Simulation summary

compound, system, method, remark, E_vac − E_CBM [eV]
ordered Hf₀.₅Ti₀.₅O₃, atomically thin sheet, HSE06, doubtful, 5.52
AlPS₄, atomically thin sheet, HSE06, -, 3.67
ordered HfS₀.₅Se₁.₅, atomically thin sheet, HSE06, -, 4.88
SnSO4, sheet, revPBE, -, 3.36